Computed values

1. bare (100) face of TiN, bis(cyclopentadienyl)ruthenium adsorbed on a full inhibitor layer of butanal (bound by butanal → C4H7O* + ½ H2; 5.6 per nm²), 1.78 nm² of surface per supercell: transition-state theory on rev-vdW-DF2//r²SCAN+rVV10 (remark: not checked against measurements; its electronic state is in doubt; with estimated vibrations) Arrhenius activation energy of molecular desorption at 250 °C 0.38 eV, log10 of the molecular desorption rate constant in s⁻¹ at 150 °C 11.7, log10 of the molecular desorption rate constant in s⁻¹ at 250 °C 12.6
2. an O vacancy with added NH near the interface of amorphous Al2O3 on amorphous InGaZn4O7, 0.1 Å into the amorphous Al2O3 from interface 1: HISS (remark: one site in one model; a metastable level in HSE06; the passivant doesn't stay bonded at the defect; includes a wider rearrangement of the stack; the same calculation in HSE06 missed its lab check) +2/+1 CTL referenced to the VBM of amorphous InGaZn4O7 2.36 eV
3. the reaction OOH* → O2* + H* on W(110): rev-vdW-DF2 (remark: this method missed its lab check; only an estimate, as no saddle converged; the top lies below the separated reactants or products) intrinsic activation energy of the surface step, from the adsorbed reactant -0.02 eV
4. gas-phase reaction AsH2(NEtMe) → AsH2 + NEtMe: a collision-limit estimate on ωB97M-V//PBE0-D3(BJ) (remark: not checked against measurements) log10 of an upper bound on the high-pressure rate constant in s⁻¹ at 200 °C -5.0, log10 of an upper bound on the high-pressure rate constant in s⁻¹ at 300 °C -0.8, log10 of an upper bound on the high-pressure rate constant in s⁻¹ at 400 °C 2.1
5. amorphous In-Ga-Zn oxide (In:Ga:Zn = 1:4:1), O atom (bonded to 1 In and 2 Ga; 2.79 Å from the defect) at interstitial H (charge -1; as H on metal; nearest metals In at 1.9 Å, In at 2.0 Å, Zn at 2.8 Å, In at 2.9 Å and Ga at 3.2 Å): r2SCAN (remark: not checked against measurements; a learned potential made the glass; usually not the lowest form at this charge; without the cell's charged background, about 0.2 eV higher per unit of positive charge; with the core hole its sign may differ) initial-state O 1s core-level shift (CLS) from the mean O binding energy in the defect-free film -0.28 eV, initial-state O 1s core-level binding energy shift relative to the same atom in the defect-free structure -0.16 eV
6. HfSiO4/Si(001) interface, Si atom (bonded to 3 Si at 2.37 to 2.42 Å; 0.0 Å from the defect's centre; 0.2 Å into the Si from the interface) at a Si dangling bond (backed by three Si) (charge -1; 0.2 Å into the Si from the interface) in a stack: PBEsol ΔSCF on HSE06 geometries (remark: atoms' shifts narrowly missed their lab check; one small model of the interface; the frozen core made Si's shifts 12% too large in test molecules) ΔEB(Si 2p) referenced to the mean EB inside the Si without the defect -1.24 eV, silicon 2p chemical shift excluding final-state screening, referred to the average photoemission line inside the Si without the defect -1.16 eV, total minus initial-state Si 2p binding energy shift, both relative to the interior average of the defect-free Si -0.08 eV
7. gas-phase reaction Ni(vtms)(CO)3 → Ni(CO)3 + SiMe3(vinyl), vtms: vinyltrimethylsilane: a collision-limit estimate on ωB97M(2)//PBE0-D3(BJ) (remark: not checked against measurements) log10 of an upper bound on the high-pressure rate constant in s⁻¹ at 200 °C 5.4, log10 of an upper bound on the high-pressure rate constant in s⁻¹ at 300 °C 7.8, log10 of an upper bound on the high-pressure rate constant in s⁻¹ at 400 °C 9.5
8. single gas-phase pair of neutral Sr and Sb atoms, pair potential normalized to the Coulomb repulsion of the bare nuclei, lowest electronic state obtained: scalar-relativistic r²SCAN (remark: not checked against measurements) V(r)/[Z₁Z₂e²/(4πε₀r)] at a separation of 0.3 Å 0.122, V(r)/[Z₁Z₂e²/(4πε₀r)] at a separation of 0.35 Å 0.0975, V(r)/[Z₁Z₂e²/(4πε₀r)] at a separation of 0.4 Å 0.0771, V(r)/[Z₁Z₂e²/(4πε₀r)] at a separation of 0.45 Å 0.0616, V(r)/[Z₁Z₂e²/(4πε₀r)] at a separation of 0.5 Å 0.0503, V(r)/[Z₁Z₂e²/(4πε₀r)] at a separation of 0.6 Å 0.0350
9. hydroxylated monoclinic HfO2(-111), with 2.3 terminal OH and 2.3 bridging OH per nm², reacted Zr(NMe2)4 (split into C6H18N3Zr (on Hf and O) and C2H7N (with H from the slab, with no bond to the surface)), coverage 0.76 per nm²: r²SCAN on r²SCAN+rVV10 geometries (remark: other products may be lower) ΔE_vac (adsorbate-covered minus adsorbate-free surface) -0.59 eV
10. indium gallium oxide (amorphous, 1 In per 5 Ga), O atom (bonded to 1 In and 2 Ga; 3.24 Å from the defect) at interstitial H (charge +1; as a hydroxyl; nearest metals Ga at 2.4 Å, Ga at 2.5 Å, In at 2.5 Å, Ga at 2.8 Å and Ga at 2.9 Å): r2SCAN (remark: such values missed their lab check; a learned potential made the glass) ¹⁷O quadrupolar coupling constant C_Q 5.04 MHz, electric field gradient asymmetry parameter 0.63
11. oxidative addition RhCl(CO)2(g) + NH3(g) → RhH(NH2)Cl(CO)2(g): ωB97X-D3(BJ) atomic charge of Rh in the first reactant from Hirshfeld population analysis 0.27 e, length of the reacting N–H bond in the second reactant 1.01 Å, second-reactant Mayer bond order for the N–H bond that undergoes reaction 1.00, charge on the nitrogen centre in the second reactant by Hirshfeld partitioning -0.33 e
12. gaseous V(NEtMe)⁺, quartet, rearranged, cation of: (ethylmethylamido)vanadium: ωB97X-D3(BJ) net atomic charge of vanadium in the Hirshfeld scheme 0.73 e, Hirshfeld spin population on the V atom 3.04
13. gallium zinc oxide (amorphous, 5 Ga per 1 Zn), O atom (bonded to 3 Ga; to 2 Ga without the defect; 2.45 Å from the defect) at an O vacancy holding one H (charge +1; as H on metal; the missing O was bonded to 3 Ga; nearest metals Ga at 1.8 Å, Ga at 2.2 Å, Ga at 2.4 Å, Ga at 3.3 Å and Ga at 3.5 Å): LAK on r²SCAN geometries (remark: such values missed their lab check; a learned potential made the glass) ¹⁷O quadrupolar coupling constant C_Q 4.61 MHz
14. amorphous Al2O3 surface with an OH density of 7.2 nm⁻², reaction O-H* + MoO2Cl2 → O-MoO2Cl* + HCl at a full inhibitor layer of isopropanol (bound by iPrOH + OH* → C3H7O* + H2O; 3.6 per nm²), 1.11 nm² of surface per supercell: r²SCAN+rVV10 (remark: not checked against measurements; one patch of a glass that a learned potential made; the slab has a lower form) transition-state energy relative to the separated reactants -0.03 eV, activation energy Ea referenced to the adsorbed state 0.55 eV, energy of the adsorbed products relative to the separated reactants -0.14 eV, reaction energy between isolated reactants and isolated products 0.00 eV
15. wurtzite AlN alloyed with Sc at 33.3% of the cation sites, (0001)-oriented film at -3% biaxial strain, single Al32Sc16N48 special quasirandom structure: PBEsol (remark: not checked against measurements) ε11^S (static, ⊥ c) 9.76, εzz (static, z ∥ c) at constant strain 11.88
16. filled skutterudite BaOs4Sb12, cell and coordinates from the r²SCAN meta-GGA: LAK + Boltzmann transport with a constant mean free path (remark: not checked against measurements) relative resistivity change in a transverse magnetic field (orbital effect, averaged over three axes, B times mean free path of 100 T nm) 5.8 %, relative resistivity change in a transverse magnetic field (orbital effect, averaged over three axes, B times mean free path of 1000 T nm) 100 %, orbital LMR at B × MFP = 100 T nm (mean of three axes) 2.5 %, orbital LMR at B × MFP = 1000 T nm (mean of three axes) 33 %
17. the reaction CH2CHCH* → CHCHCH* + H* on Ni(111): rev-vdW-DF2 (remark: not checked against measurements) reaction energy with each species adsorbed separately -0.13 eV
18. hydrogen transfer from C2H5* to the Sc/Si-terminated ScSi(010) surface (c < a < b axis convention) to give C2H4* and H*: harmonic transition-state theory on r²SCAN+rVV10//rev-vdW-DF2 (remark: the same calculation in rev-vdW-DF2 missed its lab check on barriers) log10(k1/s⁻¹), forward step, T = 200 °C 4.2, log10(k1/s⁻¹), forward step, T = 300 °C 5.9, log10(k1/s⁻¹), forward step, T = 400 °C 7.0, common logarithm of the rate constant of the back reaction in s⁻¹ per site, at 300 °C and unit coverages 8.2
19. Ga_Cu in CuAl2(001) (θ phase, Al-terminated, site depth 1.0 Å): RPBE on rescaled rev-vdW-DF2 geometries (remark: the same calculation in rev-vdW-DF2 missed its lab check on pure metals) ΔE_sub (Ga from GaH3(g) − 3/2 H2(g), Cu to Cu(s)) -0.69 eV, energy of segregation from the corresponding site 3.5 Å deep to this site (negative if favorable) -0.36 eV
20. gaseous ZnMe(GeH3), name: (germyl)(methyl)zinc: ωB97X-D3(BJ) R_Zn–C 1.950 Å, R_Zn–Ge 2.387 Å, C–Zn–Ge angle 180 degrees
21. H-terminated Si(100)-(2×1) with one H per dimer atom, reaction Si-H* + BCl3 → Si-BCl2* + HCl (ligand exchange on a hydrogen-ended surface), slab model with a 1.18 nm² lateral cell: r²SCAN+rVV10 R(H-Cl) in the transition-state geometry, new bond 1.56 Å, R(B-Si) in the transition-state geometry, new bond 2.16 Å, TS bond length of the Si–H bond that is cleaved 1.91 Å, TS bond length of the B–Cl bond that is cleaved 2.33 Å, lower bound on the imaginary vibrational wavenumber of the transition state 673 cm⁻¹
22. cubic Ta (Im-3m, No. 229), Pd solute–vacancy exchange jump into a neighboring Ta site, jump distance 2.86 Å, fractional displacement (0.5, 0.5, 0.5): r2SCAN (remark: not checked against measurements) saddle-point energy relative to the initial state 1.14 eV
23. CaTiO3 in its perovskite form, (001) epilayer, in-plane strain ε∥ = -1%, space group Pm, pseudocubic a ≤ b: r²SCAN+rVV10 (remark: not checked against measurements; functionals disagree on whether it's polar; the cell is polar, so this may be a frozen ferroelectric's response) ionic polarization calculated from formal charges 6.5 μC/cm²
24. Ir(111), with a quarter layer of O in fcc hollows (2×2), Al atom (bonded to 3 Cl, and to O of the surface) of intact adsorbed AlCl3, coverage 0.98 per nm²: r²SCAN ΔSCF on r²SCAN+rVV10 geometries (remark: not checked against measurements) ΔBE(Al 2p3/2) vs. Al bonded to 3 Cl in gas-phase AlCl3, after adding the work function Φ of the adsorbate-free surface -2.84 eV, initial-state contribution to ΔCEBE(Al 2p3/2) w.r.t. Al bonded to 3 Cl in an isolated AlCl3 molecule, with the work function φ of the adsorbate-free slab added -0.80 eV, relaxation contribution to the Al 2p3/2 chemical shift relative to Al bonded to 3 Cl in the free AlCl3 molecule, after addition of the adsorbate-free substrate's work function -2.04 eV
25. an adlayer of Me-amd on Al-terminated RuAl(100), 1.07 nm² cell, Me-amd: N,N'-dimethylacetamidinate: rev-vdW-DF2 (remark: not checked against measurements) mean energy of formation per adspecies at a surface density of 0.9 nm⁻², relative to CH4(g), NH3(g) and H2(g) 2.09 eV, mean energy of formation per adspecies at a surface density of 1.9 nm⁻², relative to CH4(g), NH3(g) and H2(g) 2.06 eV, mean energy of formation per adspecies at a surface density of 2.8 nm⁻², relative to CH4(g), NH3(g) and H2(g) 2.11 eV, mean energy of formation per adspecies at a surface density of 3.7 nm⁻², relative to CH4(g), NH3(g) and H2(g) 2.40 eV
26. third transition state in the aqueous cleavage of the Si-N bond of Si(OH)3-NHSiF3 (a cluster model of silicon nitride) by HF with H3O⁺, 3 further explicit waters, etchant at 1 mol/L, its parts already together, associative path; at this point: H transfer: ωB97M-V/SMD//B3LYP-D4 Wiberg bond order (WBO) of the silicon–nitrogen bond to the leaving group 0.56, IAO partial charge of the central Si 1.91 e, IAO partial charge of the leaving nitrogen atom -1.12 e
27. Pca21-phase HfO2 with Zr on 75% of cation sites, the Zr dopants taking adjacent cation planes normal to the polar phase's c axis in succession, polar–spacer layer exchange pathway, uniform ferroelectric switching in a Zr24Hf8O64 supercell at zero stress: PBEsol (remark: not checked against measurements; another path to the same state is lower) ferroelectric switching energy barrier 101.6 meV per formula unit
28. Cl interstitial in a monoclinic ZrO2(010) stack sandwiched between TiN(001) electrodes, with 5.5 more O atoms per nm², separation of 2.3 Å from the electrode's top atomic plane facing interface 1, areal concentration 9.2×10¹³ cm⁻²: PBEsol (remark: one site in one model; only its sign was checked against measurements) shift of the metal/oxide barrier for electrons (positive toward higher effective work function) 0.06 eV
29. an O vacancy near the interface of amorphous Al2O3 on amorphous SiO2, 0.1 Å into the amorphous SiO2 from interface 2, at a site bonded to 1 Al + 1 Si: r2SCAN (remark: one site in one model; a nearby site is lower; a lower state of another sort isn't counted; includes a wider rearrangement of the stack; not converged with the cell's size; the same calculation in HSE06 missed its lab check) +2/0 CTL referenced to the VBM of amorphous Al2O3 0.92 eV
30. dissociative electron attachment to gas-phase WHCl yielding WH⁻ + Cl: CCSD(T)//ωB97X-D3(BJ) (remark: not checked against measurements) thermochemical reaction threshold ΔE(0 K) 3.28 eV
31. gas-phase reaction Mg(acac)2(NH2Me) → Mg(acac)2 + MeNH2, acac: acetylacetonato: PBE0-D3(BJ) Mg-N bond length to the leaving ligand in the reactant 2.185 Å, cumulative Wiberg-Mayer bond order of the leaving ligand to the remaining fragment 0.14, reciprocal of the compliance constant of the bond that breaks 72 N/m, Σq_Bader over the atoms of the leaving ligand, reactant state 0.03 e, bond snapping energy (electronic, unrelaxed fragments) 107 kJ/mol
32. the reaction CNH* → CN* + H* on Si-terminated C49-TiSi2(021) (axes a < c < b): harmonic transition-state theory on optB88-vdW//rev-vdW-DF2 (remark: the same calculation in rev-vdW-DF2 missed its lab check on barriers) log10(k1/s⁻¹), forward step, T = 200 °C 4.8, log10(k1/s⁻¹), forward step, T = 300 °C 6.4, log10(k1/s⁻¹), forward step, T = 400 °C 7.5, common logarithm of the rate constant of the back reaction in s⁻¹ per site, at 300 °C and unit coverages 5.0